Calculated properties

[DFT (PBEsol)] InB3N2As2 (Cm), at 3 GPa: V/N = 12.4 Å³ per atom
[PET-MAD-S 1.6 (machine-learned potential)] Ag2AlGaS2Te2 (C2): V/N = 25.6 Å³ per atom
[Stillinger-Weber (force field)] ordered Cd0.4Zn0.6S0.6Se0.4 (R3m), uniaxial [0001] strain of +0.8%: V/N = 23.1 Å³ per atom
[OFR2] zinc-blende Si0.5Ge0.5, uniaxial [001] strain of +1%: V/N = 21.2 Å³ per atom
[DFT (PBEsol)] NaBaHgSb (F-43m): V/N = 31.0 Å³ per atom
[r²SCAN+rVV10] Ni4In (Imma): V/N = 12.2 Å³ per atom
[SG4] MgPb3Sn2S6 (P3m1), biaxially strained by -0.5% in the (0001) plane: V/N = 23.4 Å³ per atom
[DFT (PBEsol)] MnCoSn2 (P6/mmm), parallel spins: V/N = 17.1 Å³ per atom